Simulation summary

With LAK on r2SCAN geometries, we obtain for SnO2 (P42/mnm) doped on the Sn site at an atomic ratio Sb/(Sb + Sn) = 3.12% (8.6×10²⁰ cm⁻³) (periodic array of neutral dopants, at the undoped r2SCAN lattice, no spin-orbit coupling) (remark: the same calculation in HSE06 missed its lab check) a Fermi level above the valence band edge of 3.138 eV, a rise of the absorption edge of 1.111 eV, an optical effective mass of the electrons of 0.383 m_e and a unscreened plasma energy of 1.76 eV.
With LAK on r2SCAN geometries, we obtain for Sb-doped Si (Fd-3m, 3.9×10²⁰ cm⁻³, 0.781 at.% substitutional Sb) (periodic array of neutral dopants, at the undoped r2SCAN lattice, no spin-orbit coupling) (remark: the same calculation in HSE06 missed its lab check) a Fermi level above the valence band edge of 1.277 eV, an optical effective mass of the electrons of 0.342 m_e and a unscreened plasma energy of 1.25 eV.
Calculations on niobium-doped P6₃mc ZnO with 2.08% substitution on the zinc sublattice (8.8×10²⁰ dopant atoms/cm³) (periodic array of neutral dopants, at the undoped r2SCAN lattice, site symmetry m, no spin-orbit coupling) with r2SCAN (remark: the same calculation in HSE06 missed its lab check; another form is close in energy, and other methods may prefer it; the Fermi level is uncertain) yield a Fermi level above the valence band edge of 2.650 eV and a rise of the absorption edge of 1.593 eV.
With HSE06 on r2SCAN geometries, we obtain for InAs (F-43m) with 6.25% of the As atoms replaced by Se (1.1×10²¹ cm⁻³) (periodic array of neutral dopants, at the undoped r2SCAN+rVV10 lattice, no spin-orbit coupling) (remark: this method missed its lab check; the sampled k-points may miss some valleys) a Fermi level above the valence band edge of 1.836 eV, a rise of the absorption edge of 1.572 eV, an optical effective mass of the electrons of 0.248 m_e and a unscreened plasma energy of 2.49 eV.
Calculations on As-substituted Si3Ge (P-4m2, 1.56% of Ge atoms replaced, dopant density 1.9×10²⁰ cm⁻³) (ordered alloy, periodic array of neutral dopants, at the undoped r2SCAN lattice, no spin-orbit coupling) with LAK on r2SCAN geometries (remark: the same calculation in HSE06 missed its lab check; the sampled k-points may miss some valleys) yield a Fermi level above the valence band edge of 1.099 eV, an optical effective mass of the electrons of 0.452 m_e and a unscreened plasma energy of 0.758 eV.
With TASK on r2SCAN geometries, we obtain for In2O3 (Ia-3) at a substitutional Zr doping level of 1.9×10²¹/cm³ (6.25% of In positions) (periodic array of neutral dopants, site beside 6 O, at the undoped r2SCAN lattice, site symmetry 2, no spin-orbit coupling) (remark: the same calculation in HSE06 missed its lab check; another form is close in energy, and other methods may prefer it) a Fermi level above the valence band edge of 4.311 eV, a rise of the absorption edge of 1.676 eV, an optical effective mass of the electrons of 0.486 m_e and a unscreened plasma energy of 2.33 eV.
Calculations on bulk SnO2 (P42/mnm) in which F substitutes for 2.08 mol% of the O (dopant density 1.1×10²¹ cm⁻³) (periodic array of neutral dopants, at the undoped r2SCAN lattice, no spin-orbit coupling) with TASK on r2SCAN geometries (remark: the same calculation in HSE06 missed its lab check) yield a Fermi level above the valence band edge of 3.777 eV, a rise of the absorption edge of 1.319 eV, an optical effective mass of the electrons of 0.419 m_e and a unscreened plasma energy of 1.94 eV.
Calculations on InAs (F-43m) with S replacing 3.7% of the As atoms (6.6×10²⁰ cm⁻³) (periodic array of neutral dopants, at the undoped r2SCAN+rVV10 lattice, no spin-orbit coupling) with TASK on r2SCAN geometries (remark: the same calculation in HSE06 missed its lab check; the Fermi level is uncertain; the sampled k-points may miss some valleys) yield a Fermi level above the valence band edge of 1.909 eV and a rise of the absorption edge of 1.374 eV.
Calculations on ZnO (P63mc) with Ti on 6.25% of the Zn sites (2.6×10²¹ cm⁻³) (periodic array of neutral dopants, at the undoped r2SCAN lattice, no spin-orbit coupling) with TASK on r2SCAN geometries (remark: the same calculation in HSE06 missed its lab check; the band is ill-defined, so it's taken as rigid; dopant states pin the Fermi level, so the carrier count is an estimate) yield a Fermi level above the valence band edge of 3.578 eV and a rise of the absorption edge of 1.706 eV.
Calculations on SnO2 (P42/mnm) with As on 4.17% of the Sn sites (1.1×10²¹ cm⁻³) (periodic array of neutral dopants, at the undoped r2SCAN lattice, no spin-orbit coupling) with HSE06 on r2SCAN geometries (remark: this method missed its lab check; the Fermi level is uncertain) yield a Fermi level above the valence band edge of 3.657 eV and a rise of the absorption edge of 1.022 eV.
With r2SCAN, we obtain for InAs (F-43m) with Te on 3.7% of the As sites (6.6×10²⁰ cm⁻³) (periodic array of neutral dopants, at the undoped r2SCAN+rVV10 lattice, no spin-orbit coupling) (remark: the same calculation in HSE06 missed its lab check; the sampled k-points may miss some valleys) a Fermi level above the valence band edge of 1.486 eV, a rise of the absorption edge of 1.462 eV, an optical effective mass of the electrons of 0.239 m_e and a unscreened plasma energy of 1.95 eV.
With HSE06 on r2SCAN geometries, we obtain for heavily bismuth-doped Si3Ge (P-4m2) with 12.5% germanium-site substitution (1.5×10²¹ cm⁻³) (ordered alloy, periodic array of neutral dopants, at the undoped r2SCAN lattice, no spin-orbit coupling) (remark: this method missed its lab check; the Fermi level is uncertain; the sampled k-points may miss some valleys) a Fermi level above the valence band edge of 1.257 eV.
With TASK on r2SCAN geometries, we obtain for Si3Ge (P-4m2) with P on 0.694% of the Si sites (2.5×10²⁰ cm⁻³) (ordered alloy, periodic array of neutral dopants, site beside 4 Si, at the undoped r2SCAN lattice, site symmetry -42m, no spin-orbit coupling) (remark: the same calculation in HSE06 missed its lab check; another form is close in energy, and other methods may prefer it; the sampled k-points may miss some valleys) a Fermi level above the valence band edge of 1.044 eV, an optical effective mass of the electrons of 0.445 m_e and a unscreened plasma energy of 0.882 eV.
Calculations on heavily antimony-doped 3C-SiC (F-43m, doping concentration 1.5×10²¹ cm⁻³, 3.12% Si-site substitution) (periodic array of neutral dopants, at the undoped r2SCAN lattice, no spin-orbit coupling) with LAK on r2SCAN geometries (remark: the same calculation in HSE06 missed its lab check) yield a Fermi level above the valence band edge of 2.690 eV, an optical effective mass of the electrons of 0.380 m_e and a unscreened plasma energy of 2.34 eV.
With HSE06 on r2SCAN geometries, we obtain for β-Ga2O3 (C2/m) with 4.17% Hf occupancy of the Ga sublattice (N_Hf = 1.6×10²¹ cm⁻³) (periodic array of neutral dopants, site beside 6 O, at the undoped r2SCAN lattice, site symmetry m, no spin-orbit coupling) (remark: this method missed its lab check) a Fermi level above the valence band edge of 5.502 eV, a rise of the absorption edge of 1.377 eV, an optical effective mass of the electrons of 0.456 m_e and a unscreened plasma energy of 2.19 eV.
Calculations on β-Ga2O3 (C2/m) with 5.56% F occupancy of the O sublattice (N_F = 3.2×10²¹ cm⁻³) (periodic array of neutral dopants, site beside 3 Ga (1 of them tetrahedral), at the undoped r2SCAN lattice, site symmetry m, no spin-orbit coupling) with HSE06 on r2SCAN geometries (remark: this method missed its lab check; another form is close in energy, and other methods may prefer it) yield a Fermi level above the valence band edge of 5.705 eV, a rise of the absorption edge of 1.579 eV, an optical effective mass of the electrons of 0.543 m_e and a unscreened plasma energy of 2.84 eV.
Calculations on R3m InGaZnO4 with 25% of the Ga atoms replaced by Ce (3.1×10²¹ cm⁻³) (crystal with Ga and Zn in separate layers, periodic array of neutral dopants, at the undoped r2SCAN lattice, no spin-orbit coupling) with LAK on r2SCAN geometries (remark: the same calculation in HSE06 missed its lab check; the band is ill-defined, so it's taken as rigid; dopant states pin the Fermi level, so the carrier count is an estimate) yield a Fermi level above the valence band edge of 2.774 eV and a rise of the absorption edge of 0.796 eV.
Calculations on GaAs (F-43m) with Se replacing 3.7% of the As atoms (8.1×10²⁰ cm⁻³) (periodic array of neutral dopants, at the undoped r2SCAN lattice, no spin-orbit coupling) with r2SCAN (remark: the same calculation in HSE06 missed its lab check; the Fermi level is uncertain; the sampled k-points may miss some valleys) yield a Fermi level above the valence band edge of 1.712 eV and a rise of the absorption edge of 0.829 eV.
Calculations on gallium-doped P6₃mc ZnO with 2.08% substitution on the zinc sublattice (8.8×10²⁰ dopant atoms/cm³) (periodic array of neutral dopants, at the undoped r2SCAN lattice, no spin-orbit coupling) with TASK on r2SCAN geometries (remark: the same calculation in HSE06 missed its lab check) yield a Fermi level above the valence band edge of 2.975 eV, a rise of the absorption edge of 1.027 eV, an optical effective mass of the electrons of 0.431 m_e and a unscreened plasma energy of 1.68 eV.
Calculations on heavily arsenic-doped 3C-SiC (F-43m, doping concentration 3.0×10²¹ cm⁻³, 6.25% C-site substitution) (periodic array of neutral dopants, at the undoped r2SCAN lattice, no spin-orbit coupling) with TASK on r2SCAN geometries (remark: the same calculation in HSE06 missed its lab check; the Fermi level is uncertain) yield a Fermi level above the valence band edge of 2.428 eV.
Calculations on GaAs (F-43m) with Se on 6.25% of the As sites (1.4×10²¹ cm⁻³) (periodic array of neutral dopants, at the undoped r2SCAN lattice, no spin-orbit coupling) with LAK on r2SCAN geometries (remark: the same calculation in HSE06 missed its lab check; the Fermi level is uncertain; the sampled k-points may miss some valleys) yield a Fermi level above the valence band edge of 2.106 eV and a rise of the absorption edge of 0.759 eV.
Calculations on β-Ga2O3 (C2/m) with 4.17% Zr occupancy of the Ga sublattice (N_Zr = 1.6×10²¹ cm⁻³) (periodic array of neutral dopants, site beside 6 O, at the undoped r2SCAN lattice, site symmetry m, no spin-orbit coupling) with TASK on r2SCAN geometries (remark: the same calculation in HSE06 missed its lab check) yield a Fermi level above the valence band edge of 5.390 eV, a rise of the absorption edge of 1.347 eV, an optical effective mass of the electrons of 0.501 m_e and a unscreened plasma energy of 2.09 eV.
Calculations on GaN:S (P63mc, [S] = 1.2×10²¹ cm⁻³, 2.78% of N sites) (periodic array of neutral dopants, at the undoped r2SCAN lattice, no spin-orbit coupling) with TASK on r2SCAN geometries (remark: the same calculation in HSE06 missed its lab check) yield a Fermi level above the valence band edge of 4.291 eV, a rise of the absorption edge of 1.496 eV, an optical effective mass of the electrons of 0.450 m_e and a unscreened plasma energy of 1.93 eV.
With r2SCAN, we obtain for InP (F-43m) with Sn replacing 3.12% of the In atoms (6.1×10²⁰ cm⁻³) (periodic array of neutral dopants, at the undoped r2SCAN+rVV10 lattice, no spin-orbit coupling) (remark: the same calculation in HSE06 missed its lab check; the Fermi level is uncertain; the sampled k-points may miss some valleys) a Fermi level above the valence band edge of 1.947 eV and a rise of the absorption edge of 0.946 eV.
Calculations on bulk SnO2 (P42/mnm) in which P substitutes for 4.17 mol% of the Sn (dopant density 1.1×10²¹ cm⁻³) (periodic array of neutral dopants, at the undoped r2SCAN lattice, no spin-orbit coupling) with HSE06 on r2SCAN geometries (remark: this method missed its lab check) yield a Fermi level above the valence band edge of 3.772 eV, a rise of the absorption edge of 1.137 eV, an optical effective mass of the electrons of 0.375 m_e and a unscreened plasma energy of 2.06 eV.
Calculations on ZnO:Hf (P63mc, [Hf] = 1.2×10²¹ cm⁻³, 2.78% of Zn sites) (periodic array of neutral dopants, at the undoped r2SCAN lattice, no spin-orbit coupling) with HSE06 on r2SCAN geometries (remark: this method missed its lab check) yield a Fermi level above the valence band edge of 3.982 eV, a rise of the absorption edge of 1.692 eV, an optical effective mass of the electrons of 0.520 m_e and a unscreened plasma energy of 2.50 eV.
Calculations on ZnO:Sc (P63mc, [Sc] = 2.6×10²¹ cm⁻³, 6.25% of Zn sites) (periodic array of neutral dopants, at the undoped r2SCAN lattice, no spin-orbit coupling) with HSE06 on r2SCAN geometries (remark: this method missed its lab check) yield a Fermi level above the valence band edge of 4.118 eV, a rise of the absorption edge of 1.842 eV, an optical effective mass of the electrons of 0.537 m_e and a unscreened plasma energy of 2.61 eV.
Calculations on GaN:Ge (P63mc, [Ge] = 1.2×10²¹ cm⁻³, 2.78% of Ga sites) (periodic array of neutral dopants, at the undoped r2SCAN lattice, no spin-orbit coupling) with HSE06 on r2SCAN geometries (remark: this method missed its lab check) yield a Fermi level above the valence band edge of 4.385 eV, a rise of the absorption edge of 1.386 eV, an optical effective mass of the electrons of 0.436 m_e and a unscreened plasma energy of 1.97 eV.
Calculations on R3m InGaZnO4 with Ge substituted for 6.25% of the Zn atoms (7.7×10²⁰ cm⁻³) (crystal with Ga and Zn in separate layers, periodic array of neutral dopants, at the undoped r2SCAN lattice, no spin-orbit coupling) with r2SCAN (remark: the same calculation in HSE06 missed its lab check) yield a Fermi level above the valence band edge of 3.131 eV, a rise of the absorption edge of 1.409 eV, an optical effective mass of the electrons of 0.496 m_e and a unscreened plasma energy of 2.06 eV.
With HSE06 on r2SCAN geometries, we obtain for ZnO (P63mc) with Zr on 6.25% of the Zn sites (2.6×10²¹ cm⁻³) (periodic array of neutral dopants, at the undoped r2SCAN lattice, no spin-orbit coupling) (remark: this method missed its lab check) a Fermi level above the valence band edge of 4.476 eV, a rise of the absorption edge of 2.323 eV, an optical effective mass of the electrons of 0.661 m_e and a unscreened plasma energy of 3.32 eV.
With TASK on r2SCAN geometries, we obtain for InGaZnO4 (R3m) with Ti on 6.25% of the Ga sites (7.7×10²⁰ cm⁻³) (crystal with Ga and Zn in separate layers, periodic array of neutral dopants, at the undoped r2SCAN lattice, no spin-orbit coupling) (remark: the same calculation in HSE06 missed its lab check; the band is ill-defined, so it's taken as rigid; dopant states pin the Fermi level, so the carrier count is an estimate) a Fermi level above the valence band edge of 3.579 eV and a rise of the absorption edge of 0.912 eV.
With r2SCAN, we obtain for GaN (P63mc) with Ge on 2.08% of the Ga sites (9.2×10²⁰ cm⁻³) (periodic array of neutral dopants, at the undoped r2SCAN lattice, no spin-orbit coupling) (remark: the same calculation in HSE06 missed its lab check) a Fermi level above the valence band edge of 3.449 eV, a rise of the absorption edge of 1.280 eV, an optical effective mass of the electrons of 0.421 m_e and a unscreened plasma energy of 1.73 eV.